First-principles data

crystal	system	functional	remark	AR_↑ [fΩ m²]	specific resistance of the spin-down channel [fΩ m²]
Mn-decorated Σ9 (221)[1-10] symmetric tilt grain boundary in fcc Rh	substitutional (Rh replaced), solute loading 4.62 atoms per nm²	PBEsol + Landauer transport	the same calculation in r2SCAN missed its lab check on pure metals' clean boundaries; what a magnetic solute adds depends strongly on the functional; may not be converged	0.879	1.25
Mn substituting for Al at the Σ5 (310)[001] symmetric tilt grain boundary in θ-CuAl2	2.2 solute atoms per nm²	PBEsol + Landauer transport	the same calculation in r2SCAN missed its lab check on pure metals' clean boundaries; may include another fault beside the boundary; what a magnetic solute adds depends strongly on the functional; may not be converged	1.17	1.43
NiAl (CsCl structure) Σ3 (111)[1-10] STGB containing Co substituted for Ni	boundary loaded with 7.04 solute atoms per nm²	PBEsol + Landauer transport	the same calculation in r2SCAN missed its lab check on pure metals' clean boundaries; what a magnetic solute adds depends strongly on the functional; the functionals differ on the solute's moment; may not be converged; its magnetic state is unsure	1.84	1.84
substitutional Mn (Si site) at the (111) twin boundary of NiSi in the MnP structure	boundary loaded with 0.88 solute atoms per nm²	LDA + Landauer transport	the same calculation in r2SCAN missed its lab check on pure metals' clean boundaries; the solute hardly binds there; the solute's site lies off the boundary plane; what a magnetic solute adds depends strongly on the functional; may not be converged	3.01	3.00
Mn at the (21-31) twin boundary in hcp Ru	substituting for Ru, 3.21 solute atoms per nm²	PBEsol + Landauer transport	the same calculation in r2SCAN missed its lab check on pure metals' clean boundaries; the functionals differ widely on the added resistance; what a magnetic solute adds depends strongly on the functional; may not be converged	1.56	1.70
Si-terminated fluorite CoSi2(111) / 4 atomic planes of hcp Ti(0001) / Si-terminated fluorite CoSi2(111) junction	layers named in order from the bottom, domain matching 7:12:7 in surface cells, strain within 1.5%, close-packed rows offset in azimuth by 11° then 11° relative to the preceding layer, two leads crystallographically aligned	LDA + Landauer transport	the same calculation in r2SCAN missed its lab check on sharp joins of pure metals; an idealized interface; a layer is distorted or partly rebuilt; its magnetic state is unsure	6.66	6.66
fluorite CoSi₂ Σ9 (221)[1-10] symmetric tilt grain boundary with Mn replacing Si	boundary loaded with 0.79 solute atoms per nm²	LDA + Landauer transport	the same calculation in r2SCAN missed its lab check on pure metals' clean boundaries; what a magnetic solute adds depends strongly on the functional; the functionals differ on the solute's moment; may not be converged; its magnetic state is unsure	5.29	5.29
the Σ17 (223) twin boundary in B20 CoSi	-	PBEsol + Landauer transport	the same calculation in r2SCAN missed its lab check on pure metals' clean boundaries; a lower structure may exist; sensitive to the cell, as the crystal has few channels; its magnetic state is unsure	36.9	33.3